First-principles data

crystal & symmetry & case & theory & remark & result \\
\hline
orthorhombic W$_{2}$OsB$_{2}$ & Pnnm & structure optimized with r2SCAN, axes chosen so that b > a > c & DFT-PBEsol & - & ballistic-limit conductance per cross-sectional area, current crossing the (001) plane 0.658 ×10¹⁵ S/m²; ballistic-limit conductance per cross-sectional area, current crossing the (100) plane 0.426 ×10¹⁵ S/m²; ballistic-limit conductance per cross-sectional area, current crossing the (010) plane 0.519 ×10¹⁵ S/m²; ballistic-limit conductance per cross-sectional area, current crossing the (110) plane 0.470 ×10¹⁵ S/m²; ballistic-limit conductance per cross-sectional area, current crossing the (101) plane 0.621 ×10¹⁵ S/m²; ballistic-limit conductance per cross-sectional area, current crossing the (011) plane 0.648 ×10¹⁵ S/m² \\
MnP-type NiSi & Pnma & Pt on Ni's site next to a vacancy of Ni, in the lowest form on its migration path & DFT-PBEsol & a rival form or path lies close; not checked against measurements & minimum principal component of the elastic dipole tensor (positive = expansive) 2.6 eV; intermediate eigenvalue of the elastic dipole tensor (positive for lattice expansion) 3.5 eV; elastic dipole tensor, max. principal value (> 0 for expansion) 4.2 eV \\
neutral Br atom interacting with a neutral La atom in vacuum & - & for the lowest-energy unrestricted determinant found & scalar-relativistic MP2 & unlike r2SCAN's & 2M_S at R = 2.2 Å 0.00; 2M_S at R = 2.4 Å 0.00 \\
gas-phase reaction TaF4(NHMe) → TaHF4 + HN=CH2 & - & - & r²SCAN-D4//PBE0-D3(BJ) & not checked against measurements & ΔrH(298 K) 240.0 kJ/mol \\
N on O's site with added F near the interface of amorphous Al2O3 on amorphous InGaZnO4 & - & 2.5 Å into the amorphous InGaZnO4 from interface 1 & DFT-r2SCAN & one site in one model; shallow levels aren't counted; includes a wider rearrangement of the stack & stable charge state at the a-InGaZnO$_{4}$ VBM 2 e; equilibrium charge state at E$_{F}$ = E$_{C}$ in a-InGaZnO$_{4}$ -2 e \\
beta-Si3N4 & P63/m & Fe on Si's site, charge -1, spin 5/2, about Cs symmetry, nucleus: Si with 4 N at 1.68 to 1.75 Å, 3.01 Å from the atom with the most spin, mean of 3 alike & DFT-HSE06 & the isotropic part lacks core polarization & ²⁹Si HFC A$_{xx}$ (principal value of smallest magnitude) -1.60 MHz; middle principal silicon-29 HFC value by magnitude -2.00 MHz; ²⁹Si principal hyperfine coupling constant of largest magnitude -3.39 MHz \\
amorphous Al$_{2}$O$_{3}$ surface with an OH density of 7.2 nm⁻² & - & reaction HfCp2Me2 → Hf(C5H5)2Me* + Me* (HfCp2Me2 = bis(cyclopentadienyl)dimethylhafnium), 10 Pa gas pressure, 1.11 nm² cell & transition-state theory on rev-vdW-DF2//r²SCAN+rVV10 & this method missed its lab check on sticking probabilities; includes a surface proton's move; one patch of a glass that a learned potential made; other bonds change too; the product can fall back, so it assumes a further step that takes 1 s; the slab has a lower form; with estimated vibrations & log10 of the net turnover frequency in s⁻¹ at 150 °C, neglecting competing reactions -8.3; log10 of the net turnover frequency in s⁻¹ at 250 °C, neglecting competing reactions -7.3; log10 of the net turnover frequency in s⁻¹ at 350 °C, neglecting competing reactions -6.6; log10 of the net turnover frequency in s⁻¹ at 450 °C, neglecting competing reactions -7.1 \\
cubic Laves phase CuBe$_{2}$ & - & - & DFT-HSE06 & not checked against measurements & ballistic-limit conductance per cross-sectional area, current crossing the (001) plane 0.582 ×10¹⁵ S/m²; ballistic-limit conductance per cross-sectional area, current crossing the (110) plane 0.570 ×10¹⁵ S/m²; ballistic-limit conductance per cross-sectional area, current crossing the (111) plane 0.561 ×10¹⁵ S/m²; average Sharvin conductance per unit area over all plane orientations 0.573 ×10¹⁵ S/m² \\
hydrogenated amorphous silicon carbide (a-SiC:H, 42 at.% H, Si$_{40}$C$_{44}$H$_{60}$ cell) & - & reaction Si-Si + H2 → Si-H + H-Si of one molecule with one Si-Si bond, selected typical bond: 2.41 Å, target Si coordination: 3 C and 1 Si, leaving Si coordination: 3 C and 1 Si, angles to the bond at the leaving atom: 100°, 104°, 118° & PBE0-D3(BJ) on r²SCAN+rVV10 geometries & the glass is a bond-switching model; the highest of 4 saddles; the search may have missed a lower form & calculated E$_{g}$(Γ) at the transition state 3.16 eV \\
thermal ALD of TiSi2 on Si-terminated C54-TiSi2(111) from Ti(CH3CH(CH3)O)4, then SiCl4, then H2 & - & doses: 10 Pa for 2 s then 100 Pa for 10 s then 100 Pa for 10 s, with 5 s purges & a mean-field microkinetic model on r²SCAN+rVV10//rev-vdW-DF2 (worse than guessing on published processes) & this model missed its lab check; the model has no sink for the precursor's carbon, so any that stays limits growth; saturation is unsure, as dense layers rebuild the surface; no growth of TiSi2, with solid SiO2 favoured; that may be false, as this functional puts deposition too far uphill; not yet steady & net Si GPC at 300 °C 0.0079 atoms/nm²; net Ti GPC at 300 °C 0.00 atoms/nm² \\
bare Mo(110) & - & reaction acetone → C3H5O* + H* (by C-H scission), 1.12 nm² cell, gas at 10 Pa & transition-state theory on rev-vdW-DF2//r²SCAN+rVV10 & this method missed its lab check on sticking probabilities & log10 of the backward rate constant (s⁻¹) at 250 °C 3.6; log10 of the reaction probability at 250 °C 0.0 \\
α-quartz SiO2 & P3221 & Hf on Si's site next to interstitial H, net spin 1 μB at charge 0 and 0 μB at charge -1, in a metastable form at charge 0 & HISS & one charge is never the lowest (negative U); such values missed their lab check & vertical emission energy for radiative capture of an electron by the defect in charge state 0 0.92 eV; vertical electron photoionization energy of the defect in charge state -1 6.58 eV; vertical emission energy for radiative hole capture at charge state -1 2.40 eV; vertical excitation energy from the VBM to the defect level, initial charge state 0 8.06 eV \\